{"formula": "GaAs (gallium arsenide)", "case": "substitutional oxygen impurity at the arsenic site (O_As), charge 0, spin 1/2, about C3v symmetry, nucleus: As with 4 Ga at 2.44 to 2.46 Å, 2.46 Å from the atom with the most spin, mean of 3 alike", "xc": "DD-PBE0 on HSE06 geometries", "remark": "this charge is never the stable one", "eQV_zz/h at the ⁷⁵As nucleus [MHz]": 20.8, "local spin population from Voronoi analysis [electrons]": 0.050}